HSE run on BiPd2 [Cmc21, orthorhombic] finished: formation enthalpy = -0.4 eV/atom
r²SCAN run on BeCdSnPbAs4 [I-4] finished: formation enthalpy = -0.2 eV/atom
r²SCAN run on tin disulfide [Pa-3, cubic] finished: formation enthalpy = -0.2 eV/atom [experimental value: SnS2 (P-3m1): formation enthalpy -153.6 kJ/mol (298 K)]
PET-OMAD-S (machine-learned potential) run on Mg3SiGe [Pmc21, orthorhombic] finished: formation enthalpy = -0.1 eV/atom
PET-MAD-S 1.6 (machine-learned potential) run on Ag2RaSiSe4 [I222, orthorhombic] (remark: doubtful: it relaxed to a cell whose proportions differ from the given one's by over 8%) finished: formation enthalpy = -0.9 eV/atom
WC run on AlGa2Ca [Pnma, orthorhombic] (remark: doubtful: it includes the strain energy of another functional's geometry) finished: formation enthalpy = -0.4 eV/atom
HSE run on RhIr2 [P4/mmm, tetragonal] (remark: doubtful: it includes the strain energy of another functional's geometry) finished: formation enthalpy = 0.0 eV/atom
r2SCAN+D3(BJ) run on Al2ZnW [I-4m2, tetragonal] finished: formation enthalpy = -0.1 eV/atom
LDA run on 1T-TiSSe [P3m1, trigonal], free-standing 2D crystal, 1 monolayer (remark: doubtful: it includes the strain energy of another functional's geometry) finished: formation enthalpy = -1.2 eV/atom
r²SCAN run on ScAlO3 perovskite [Pnma] finished: formation enthalpy = -3.6 eV/atom
r2SCAN+rVV10 run on Ti3Cu4Ge2 [P-62m] (remark: doubtful: it includes the strain energy of another functional's geometry) finished: formation enthalpy = -0.4 eV/atom
HSE run on h-yttrium indium oxide finished: formation enthalpy = -2.7 eV/atom